Calculated properties

TiCu3 [Pm-3m, cubic], on the lattice of TiPd3 by r²SCAN → frequency of the lowest Γ-point optical mode (negative values denote imaginary frequencies) 92.99 cm-1
In2AlBi3 [Cm] by PET-OMAD-S (machine-learned potential) → frequency of the lowest Γ-point optical mode (negative values denote imaginary frequencies) 17.33 cm-1
ordered NaSe0.75S0.25 [P3m1, trigonal] by HSE06 → frequency of the lowest Γ-point optical mode (negative values denote imaginary frequencies) 43.97 cm-1
Bi2O2Se [I4/mmm], +1% biaxial strain in the (100) plane by PBEsol → frequency of the lowest Γ-point optical mode (negative values denote imaginary frequencies) 40.12 cm-1
SrCaNCl [P-6m2, hexagonal] by PET-MAD-S 1.6 (machine-learned potential) → frequency of the lowest Γ-point optical mode (negative values denote imaginary frequencies) 51.65 cm-1
V2MoAu [P4/mmm], on the lattice of Ti2MoAu by PBEsol → frequency of the lowest Γ-point optical mode (negative values denote imaginary frequencies) 95.71 cm-1
NbSi4C5 [Imm2] by PET-OMAD-S (machine-learned potential) → frequency of the lowest Γ-point optical mode (negative values denote imaginary frequencies) 139.3 cm-1
Cd2ZnS3 [P63mc, hexagonal] by PBEsol → frequency of the lowest Γ-point optical mode (negative values denote imaginary frequencies) 27.43 cm-1, average lattice thermal conductivity at 300 K 8.212 W/mK, basal-plane (⊥ c) lattice thermal conductivity at T = 300 K 8.818 W/mK, lattice thermal conductivity κ_L along c at 300 K 7.001 W/mK, κ_l,avg (300 K, no isotope scattering) 8.532 W/mK